RuAl (Pm-3m), antisite disorder, long-range order parameter 0.75, where 1 is ordered and 0 random, begun with parallel moments, atoms at rest, averaged over directions / r2SCAN + Kubo-Greenwood on PBEsol geometries (remark: not checked against measurements; some moments ended antiparallel, which may not be the lowest order; this functional tends to overestimate metals' moments) / spin-resolved residual resistivity for spin aligned with the starting magnetization 350 μΩ·cm / residual electrical resistivity of the down-spin subband alone (initial moments taken as spin up) 340 μΩ·cm
vanadium disilicide (#180), oxygen atoms inserted at random interstitial positions, 5.8 per 100 lattice sites, begun with parallel moments, atoms at rest, averaged over directions / LDA + Kubo-Greenwood on PBEsol geometries (remark: not checked against measurements; the host has few or slow carriers, so it may be off severalfold; the interstitials may not be on their most stable site; another site could change it twofold or more; not fully relaxed) / spin-resolved residual resistivity for spin aligned with the starting magnetization 390 μΩ·cm / residual electrical resistivity of the down-spin subband alone (initial moments taken as spin up) 390 μΩ·cm